First-principles data

PBEsol gives the Ca2PN3(001) surface (Cmce) (film 16.8 angstroms in thickness) an electron affinity of 1.6 eV.
LDA predicts that a (001) film of WCr2 (about 13 Å thick, with V for the outermost Cr) has a work function of 3.9 eV.
mBEEF predicts that a substitutional arsenic impurity at the tellurium site (3-fold site) in AgTe3I (Pmna) (1 out of 24) (remark: doubtful: it includes the strain energy of another functional's geometry) has a substitution energy of 0.9 eV.
r²SCAN predicts that a neutral nitrogen monovacancy (next to 1 Al, 2 Ga and 1 Y) in YGaAl2N4 (Pm) (32 atoms per supercell) has a net spin moment of the cell of 1 μB and a largest spin moment on one atom of 0.067 μB.
LDA predicts that a neutral tin-on-sodium antisite (site 2 of 2) in Na2CdSnCl6 (R3) (30-atom supercell, elemental reference states) (remark: doubtful: it includes the strain energy of another functional's geometry) has a formation energy of 3.6 eV.
PBEsol gives Ta4WRu (P4/mmm) (remark: without LO-TO splitting) a highest zone-center phonon frequency of 206 cm⁻¹.
mBEEF predicts that the (10-10) surface of Fe3As (P63/mmc) (13.0 Å film) has a work function of 4.5 eV.
HSE06 gives the Sr3Pd2Ge4(110) surface (C2/m) (film 7.8 angstroms in thickness) (remark: doubtful: it includes the strain energy of another functional's geometry) a surface energy of 0.9 J/m².